Calculated properties

## D022 Al3V, J ⟂ [100] within the (001) surface plane, single crystal, diffuse surfaces with p = 0, Strukturbericht D0_22
r2SCAN + a Boltzmann size-effect model results
remark: not checked against measurements; its bulk resistivity comes from a calculation that missed its lab check
ρ_film (5 nm, 295 K): 143 uOhm cm
ρ_film (10 nm, 295 K): 97.8 uOhm cm
ρ_film (20 nm, 295 K): 71.4 uOhm cm

## otherwise H-covered Si(001)-2×1, reaction Cl* + H* → HCl(g) (recombinative desorption) with one atom from each of two neighbouring top atoms that aren't dimerised (SiH-Cl and SiH-H), 2.36 nm² cell
r2SCAN+rVV10 results
remark: this method missed its lab check on barriers; a lower path may exist
energy barrier: 2.11 eV
reverse barrier from the adsorbed products: 1.30 eV

## initially bare Si0.5Ge0.5(100), with buckled dimers (p(2×2)), after adsorbing 8.2 F per nm², reaction HF(g) → F(surface) + 1/2 H2(g), 1.23 nm² cell
RPBE//r2SCAN+rVV10 results
remark: r2SCAN+rVV10 missed its lab check on metals; a rebuilt layer, which a real surface needn't reach; one random arrangement of the alloy
mean energy of reaction for building up this coverage from zero: -1.34 eV

## polar orthorhombic (Pca21) Hf0.5Zr0.5O2 with Ca on 3.12% of the cation sites and compensating vacancies on 1.56% of the O sites, (111) film at +2% biaxial strain, one quasi-random Zr16Hf15CaO63 cell, single domain, axis 1 the long one and 3 along the polarization as counted from fluorite
LDA results
remark: not checked against measurements
stiffness matrix element C44: 75 GPa
stiffness matrix element C55: 70 GPa
stiffness matrix element C66: 103 GPa

## amorphous In-Ga-Zn oxide (In:Ga:Zn = 1:1:2), O atom (bonded to 1 In, 2 Ga and 1 Zn; to 2 Ga and 1 Zn without the defect; 2.88 Å from the defect) at interstitial H (charge -1; as H on metal; nearest metals Ga at 1.6 Å, Zn at 2.1 Å, Zn at 3.0 Å, In at 3.2 Å and Zn at 3.3 Å)
LAK on r2SCAN geometries results
remark: such values missed their lab check; a learned potential made the glass; usually not the lowest form at this charge; includes a lasting rearrangement of the glass
¹⁷O quadrupolar coupling constant C_Q: 3.07 MHz

## gas-phase reaction Si(CH3)3(OCH(CH2N(CH3)2)(CH3)) → CH3N(CH3)CH2CHCH2 + Si(CH3)3(OH)
ωB97M-V//PBE0-D3(BJ) results
remark: not checked against measurements
reaction enthalpy at 298 K: 66.9 kJ/mol

## V + Pt system (two neutral atoms in free space), lowest potential curve found, separated-atom asymptote set to zero
scalar-relativistic MP2 results
remark: not checked against measurements; lacks spin-orbit coupling, which matters here; less sure, as one determinant describes the pair poorly
interaction energy at a separation of 1.8 Å: -2.896 eV

## Cl_O defect in a-In-Ga-O (In/Ga = 1/5), O site, first-shell Ga at 1.89, 1.93, 2.06 and 2.28 Å in the undefected cell
r2SCAN results
remark: a learned potential made the glass; not checked against measurements; one site in one model; includes a lasting rearrangement of the glass; a lower form of another sort isn't counted
incorporation energy of ½Cl2 into the O vacancy (initial charge 0, final charge +1, Fermi energy at the CBM, negative if exothermic): -2.18 eV
incorporation energy of ½Cl2 into the O vacancy (initial charge +2, final charge +1, Fermi energy at the CBM, negative if exothermic): -1.49 eV

## gas-phase ion-pair formation e⁻ + BH2(OSiMe3) → BH(OSiMe3)⁺ + H⁻ + e⁻
PBE0-D3(BJ)//ωB97X-D3(BJ) results
remark: not checked against measurements
thermochemical reaction threshold ΔE(0 K): 9.28 eV

## gas-phase reaction WCl4 → WCl3 + Cl
RPBE//PBE0-D3(BJ) results
reaction enthalpy at 298 K: 352.8 kJ/mol

## hydrogen interstitial in a-Ga2O3, model 5 (180 atoms/cell), Fermi level at EC, reservoir ½H2
HSE06 (relaxed in HSE06) results
remark: a learned potential made the glass; not checked against measurements; includes a lasting rearrangement of the glass
formation energy of a hydroxyl with two nearby trapped electrons at the most stable site in charge state -1: -0.63 eV

## underdense amorphous InGaZnO4 of density 5.24 g/cm³, O atom (bonded to 2 In and 1 Zn at 1.97 to 2.06 Å), pristine structure from quench run 7
r2SCAN results
remark: such values missed their lab check; a learned potential made the glass
¹⁷O quadrupolar coupling constant C_Q: 2.95 MHz
ηQ: 0.63

## substrate-free Hf0.5Zr0.5O2 film with a thickness of 6 cation layers, cut parallel to the (010) plane of the polar Pca21 crystal, polar axis along c, alternating Hf and Zr planes, 3 H2O adsorbed per 27 Å² surface cell on each side
one-shot HSE06 on r2SCAN+rVV10 orbitals and geometries results
remark: the same calculation in r2SCAN+rVV10 missed its lab check
E_surf (mean of both faces, relative to the crystal and free H2O at 0 K): -0.3 J m-2
average adsorption energy E_ads per H2O molecule, referenced to the clean slab (negative if favourable): -1.160 eV

## hydroxylated monoclinic ZrO2(-111), with 4.5 bridging OH per nm², reaction O-[C3H9Si]* + MoO2Cl2 → O-MoO2Cl* + [C3H9Si]Cl at a full inhibitor layer of (dimethylamino)trimethylsilane (bound by SiMe3(NMe2) + H* → SiC3H9* + C2H7N; 3.0 per nm²), less one molecule per cell,, 1.33 nm² cell
ωB97M-V//r2SCAN+rVV10 results
remark: not checked against measurements
transition-state level, with the zero of energy at the separated reactants: -0.60 eV
reaction barrier from the adsorbed state: 1.34 eV
final-state energy with products adsorbed, relative to reactants at infinite separation: -2.14 eV
energy of the separated products relative to the separated reactants: -1.14 eV

## methylated amorphous SiO2 (a model of SiOCH), with 2.8 Si-CH3 and 1.4 OH per nm², carrying the product of O-H* + Ru(C6H6)(chd) → O-Ru(C6H6)(chd·H)*, H2 adsorbed, slab cell with a surface area of 1.45 nm²
rev-vdW-DF2//r2SCAN+rVV10 results
remark: not checked against measurements; one patch of a glass that a learned potential made; the slab may have a lower form
adsorption energy of the intact molecule, negative when bound: -0.07 eV

## a proton bound to O at the 180° domain wall on (100) in polar orthorhombic (Pca21) Hf0.5Zr0.5O2, with the tetragonal pattern reversed and the polar layers in register, cations ordered in planes that alternate along c, charge +1, defect at (0.25, 0.25, 0.25) of the non-polar parent's cell, 4-fold O site, one defect per 51 Å² of wall, wall moving with oxygen crossing the cation plane
r2SCAN on r2SCAN+rVV10 geometries results
remark: not checked against measurements
intrinsic domain-wall motion barrier (no defect) for the same wall area: 0.105 eV

## polar orthorhombic HfO2 (space group 29) with cation-site Nd at 6.25% and compensating O vacancies on 1.56% of the O sublattice, (111) thin film under -2% epitaxial strain, equal biaxial, one Hf30Nd2O63 SQS supercell, single-domain, Cartesian 1 along the longest lattice vector of the polar cell, 3 along +P with fluorite as the zero of polarization
LDA results
remark: not checked against measurements
stiffness matrix element C44: 88 GPa
stiffness matrix element C55: 86 GPa
stiffness matrix element C66: 124 GPa

## an isolated pair of neutral Pd and W atoms, lowest electronic state found, positive if the W end is positive
scalar-relativistic r2SCAN results
dipole moment at R = 1.5 Å: 0.36 D
dipole moment at R = 1.6 Å: 1.52 D
dipole moment at R = 1.8 Å: 1.34 D
dipole moment at R = 2 Å: 1.10 D
dipole moment at R = 2.2 Å: 0.82 D

## the gas-phase dissociation ZnI2 → ZnI + I
ωB97M-V//ωB97X-D3(BJ) results
remark: not checked against measurements
0 K bond dissociation energy: 3.13 eV

## Ir2LaSi2 [I4/mmm], relaxed using the r2SCAN functional
PBEsol + Boltzmann transport with a constant mean free path results
remark: the same calculation in r2SCAN missed its lab check; so anisotropic that a polycrystal's value can lie far from the mean
apparent carrier concentration from the magnitude of the mean Hall coefficient at 295 K: 2.72 ×10²² cm⁻³
Hall-effect mobility at 295 K per nm of carrier mean free path: 1.25 cm² V⁻¹ s⁻¹

## Al2O3 [R-3c], corundum-type, hydrostatic tensile loading
r2SCAN results
remark: past the first instability in r2SCAN
E_strain at 10% mean linear strain: 461.9 meV atom⁻¹
E_strain at 11% mean linear strain: 543.4 meV atom⁻¹
E_strain at 12% mean linear strain: 628.0 meV atom⁻¹
E_strain at 13% mean linear strain: 713.6 meV atom⁻¹
E_strain at 14% mean linear strain: 798.5 meV atom⁻¹

## Mo(110), with half a layer of O in threefold hollows (2×1), surface Mo atom (bonded to O and 10 Mo, and to Cl of the adsorbate; 1.1 Å below the adsorbate-free surface's top heavy atom; one of 2 alike) beside reacted SiH2Cl2 (split into ClH2Si (on O) and Cl (on Mo)), coverage 0.89 per nm²
RPBE ΔSCF on r2SCAN+rVV10 geometries results
remark: its lab check passed, but had no case like this; other products may be lower
BE(Mo 3d5/2) relative to the Fermi edge with single-line experimental calibration: 228.06 eV
molybdenum 3d5/2 core-electron binding energy shift (ΔCEBE) from the same level in the substrate: 0.16 eV

## hcp-Ru STGB (11-23)[1-100] with Cu solute, solute at the Ru site with the most free volume, 1 atom per 0.83 nm²
r2SCAN results
remark: this method missed its lab check
E_seg relative to a substitutional site in bulk Ru (negative if bound): -0.69 eV

## a-Si3N4 surface bearing 4.3 NH2 groups and 4.3 NH groups per nm², dimethylbis(methylcyclopentadienyl)hafnium adsorbed on a full inhibitor layer of acetylacetone (enol) (bound by Hacac + NH2* → C5H7O2* + NH3; 3.4 per nm²), slab cell with a surface area of 1.16 nm²
HSE06-D3(BJ)//r2SCAN+rVV10 results
remark: not checked against measurements; one patch of a glass that a learned potential made; the slab has a lower form
adsorption energy of the intact molecule, negative when bound: -0.79 eV